Calculated properties

HSE06 predicts that the (001) face of LiCaAs [Pnma] (film 15.7 angstroms in thickness) has a calculated minimum direct band gap of 1.252 eV.
TASK gives Y5S6 [C2/m] a DOS near EF (about ±0.4 eV) of 0.336 states/eV per atom.
r2SCAN gives a neutral Ta-on-Ru antisite defect (next to 4 Nb, 5 Ru and 4 Ta) in TiTaNbRu3 [P4mm] (24-atom host supercell) a DOS near EF (about ±0.4 eV) of 0.637 states/eV per atom.
r2SCAN predicts that Ti3PtO [I4/mcm] has an a-axis lattice constant of 5.672 Å and a c-axis lattice parameter of 8.427 Å.
SCAN+rVV10 gives the (100) face of HfGeS [P4/nmm] (film 9.0 angstroms in thickness) (remark: doubtful: it includes the strain energy of another functional's geometry) a surface energy σ of 1.54 J/m^2.
PBEsol0 gives ordered Cu2HgSn0.5Ge0.5S4 [Amm2] a calculated band gap of 1.56 eV.
r2SCAN+SOC gives Co substituting for Mg in EuMg2H6 [P4/mmm] (1 in 8) a net spin magnetisation per cell of 28.91 μB, a largest atomic spin magnetic moment of 6.470 μB and a largest orbital moment magnitude on any atom of 0.265 μB.
r2SCAN predicts that an Ag-for-Pt substitution (site 1 of 2) in YRh2Pt [C2/m] (1 of 9 replaced) has an a-axis lattice constant of 9.118 Å, a b-axis lattice constant of 5.265 Å, a c-axis lattice parameter of 9.268 Å, a mean dopant–neighbour distance over the 6 closest atoms of 2.694 Å and an atomic volume change ΔΩ/Ω0 of 0.421 %.
HSE06 gives a Cl-for-S substitution (site 4 of 5) in Cd2Zn5S5Se2 [R3m] (1 of 15 replaced) (remark: doubtful: it includes the strain energy of another functional's geometry) an energy of substitution of 1.28 eV.
HSE06 gives the (110) face of NbW2Ge2Si4 [I4mm] (film 6.9 angstroms in thickness) a DOS near EF (about ±0.2 eV) of 0.510 states/eV per atom.
r2SCAN gives a Pb-for-Bi substitution in Ca2BiSbO6 [R3] (1 of 4 replaced) an energy of substitution of 0.84 eV.
r2SCAN gives a Zr-for-Hf substitution in Hf2MnCo3 [P63/mmc] (1 of 12 replaced) (remark: not the ground state) an a-axis lattice constant of 4.989 Å, a c-axis lattice parameter of 7.838 Å, a mean dopant–neighbour distance over the 16 closest atoms of 2.927 Å and an atomic volume change ΔΩ/Ω0 of 0.240 %.
r2SCAN gives a Ga-for-Cu substitution in cuprite Cu2O (1 of 16 replaced) (remark: doubtful) an atomic volume change ΔΩ/Ω0 of 2.116 %.
HISS predicts that an Al-for-Fe substitution (site 2 of 2) in Mn3Fe4 [R3] (1 of 20 replaced) (remark: doubtful: the cell isn't fully relaxed) has a DOS near EF (about ±0.4 eV) of 0.277 states/eV per atom, a DOS spin polarization near EF of -14.87 %, a net spin magnetisation per cell of 120.5 μB and a largest atomic spin magnetic moment of 4.244 μB.
r2SCAN predicts that the (11-20) face of BaLa2Co [P-3m1] (film 4.1 angstroms in thickness) has a nearest-neighbor distance averaged over all atoms of 2.855 Å, a film thickness measured between the outermost atomic centers of 2.895 Å and a minimum interatomic distance of 2.411 Å.
SCAN+rVV10 predicts that the (100) face of AlBP2 [Pmn21] (film 5.2 angstroms in thickness) has an ionization potential (IP) of 5.73 eV.
r2SCAN predicts that an Y-for-Sr substitution in Sr3Pt [P312] (1 of 18 replaced) has an a-axis lattice constant of 7.403 Å, a c-axis lattice parameter of 7.057 Å, a mean dopant–neighbour distance over the 2 closest atoms of 2.743 Å and an atomic volume change ΔΩ/Ω0 of -1.723 %.
HSE06 predicts that a neutral O vacancy (site 4 of 8) in ordered Cd2Sn2.5Ge0.5O8 [P-1] (52-atom host supercell) has a calculated largest Eg near the Fermi energy of 1.887 eV and a calculated gap between the highest occupied and lowest unoccupied levels of 1.887 eV.
r2SCAN predicts that a Cd-for-Sc substitution in MgY2ScC [P4/mmm] (1 of 6 replaced) has an a-axis lattice constant of 5.037 Å, a c-axis lattice parameter of 4.512 Å, a mean dopant–neighbour distance over the 2 closest atoms of 2.296 Å and an atomic volume change ΔΩ/Ω0 of -0.623 %.
PET-OMat-S (machine-learned potential) predicts that YZn2Ge2 [Cmcm] has an atomic volume of 18.6 Å3/atom.
r2SCAN predicts that Fe11Co2Pt2Ni [Pmm2] has an a-axis lattice constant of 4.098 Å, a b-axis lattice constant of 5.831 Å and a c-axis lattice parameter of 8.239 Å.
r2SCAN gives a Co-for-Cu substitution in YCuBC [P4/nmm] (1 of 8 replaced) an a-axis lattice constant of 3.576 Å, a c-axis lattice parameter of 7.837 Å, a mean dopant–neighbour distance over the 4 closest atoms of 2.063 Å and an atomic volume change ΔΩ/Ω0 of -0.537 %.
PBEsol gives HfAuAl [P-6m2] an incompressibility of 148 GPa.
r2SCAN+D3(BJ) gives a nanosheet of ordered Sn0.8Ge0.2SSe [Cm] (1L nanosheet) a cleavage energy Ecl of 0.31 J/m^2.